* 4H-SiC (P63mc), C on Si's site next to P on Si's site, 4H polytype, charge +1, on the Si site with 4 C at 1.88 to 1.89 Å, atom: P with 4 C at 1.81 to 1.87 Å, part of the defect: PBEsol ΔSCF on r2SCAN geometries (remark: such values missed their lab check, which had only other elements) P 2p binding energy minus that of phosphorus substituting for silicon in charge state +1 -0.02 eV
* β-trisilicon tetranitride, P_N, charge +2, on the N site with 3 Si at 1.73 Å, atom: P with 1 N at 1.85 Å and 3 Si at 2.19 Å, part of the defect: PBEsol ΔSCF on r2SCAN geometries (remark: such values missed their lab check, which had only other elements) P 2p binding energy minus that of phosphorus substituting for silicon in charge state +1 -2.76 eV
* zinc-blende gallium monophosphide, P_i, charge +1, atom: P with 2 P at 2.19 Å and 1 Ga at 2.22 Å, part of the defect: HSE06 ΔSCF on r2SCAN geometries (remark: such values missed their lab check, which had only other elements) P 2p XPS chemical shift relative to the defect-free host 0.72 eV
* zinc-blende indium monophosphide (F-43m, #216), B_In, charge 0, atom: P with 1 B at 2.08 Å and 3 In at 2.62 Å, 2.1 Å from the defect: PBEsol ΔSCF on r2SCAN geometries (remark: such values missed their lab check, which had only other elements; one k-point can split like atoms by about 0.3 eV) P 2p XPS chemical shift relative to the defect-free host 0.33 eV
* α-gallium mononitride, (P_N–Vac_N) defect complex, charge +1, atom: P with 4 Ga at 2.21 to 2.23 Å, part of the defect: PBEsol ΔSCF on r2SCAN geometries (remark: such values missed their lab check, which had only other elements) P 2p binding energy minus that of phosphorus substituting for gallium in charge state +2 -5.30 eV
* zinc-blende SiGe, (B_Ge–P_Si) defect complex, an ordered alloy, charge 0, atom: P with 1 B at 2.07 Å and 3 Ge at 2.43 to 2.44 Å, part of the defect: PBEsol ΔSCF on r2SCAN geometries (remark: such values missed their lab check, which had only other elements; one k-point can split like atoms by about 0.3 eV) P 2p binding energy minus that of phosphorus substituting for germanium in charge state +1 -0.40 eV
* m-hafnium(IV) oxide, P_Hf, charge -1, atom: P with 3 O at 1.65 to 1.70 Å, part of the defect: HSE06 ΔSCF on r2SCAN geometries (remark: such values missed their lab check, which had only other elements) P 2p binding energy minus that of phosphorus substituting for hafnium in charge state +1 -2.70 eV
* quartz (silicon(IV) oxide) (P3221, #154), (F_O–P_Si) defect complex, charge 0, atom: P with 3 O at 1.60 to 1.64 Å, part of the defect: HSE06 ΔSCF on r2SCAN geometries (remark: such values missed their lab check, which had only other elements) P 2p binding energy minus that of phosphorus substituting for silicon in charge state +1 -4.22 eV
* Al2O3 on InP(001) (In-term.), P atom (bonded to 4 In at 2.55 to 2.56 Å; 8.0 Å into the InP from the interface) in a stack: r2SCAN ΔSCF on HSE06 geometries (remark: atoms' shifts narrowly missed their lab check; one small model of the interface) P 2p XPS peak shift toward higher binding energy from the average position inside the InP 0.02 eV
* alpha-aluminum(III) oxide, P_Al, charge -2, atom: P with 3 O at 1.93 to 1.94 Å and 1 Al at 2.51 Å, part of the defect: HSE06 ΔSCF on r2SCAN geometries (remark: such values missed their lab check, which had only other elements) P 2p binding energy minus that of phosphorus substituting for aluminum in charge state +2 -7.38 eV
* diamond-cubic germanium, (P_Ge–H_i) defect complex, at the measured lattice, charge 0, atom: P with 3 Ge at 2.38 Å, part of the defect: PBEsol ΔSCF on r2SCAN geometries (remark: such values missed their lab check, which had only other elements; one k-point can split like atoms by about 0.3 eV; less sure, as charge may have moved towards the hole) P 2p binding energy minus that of phosphorus substituting for germanium in charge state +1 -0.93 eV
* 2H-tungsten(IV) selenide, (O_Se–P_Se) defect complex, 2H polytype, at the measured lattice, charge -1, atom: P with 3 W at 2.44 Å and 1 O at 2.81 Å, part of the defect: HSE06 ΔSCF on r2SCAN geometries (remark: such values missed their lab check, which had only other elements) P 2p binding energy minus that of phosphorus substituting for selenium in charge state -1 0.05 eV